BaNiO2 (P212121) by r²SCAN+U => E_f -1.89 eV/atom
ordered Ba0.5Sr0.5ThO3 (R3) by r2SCAN meta-GGA => E_f -3.61 eV/atom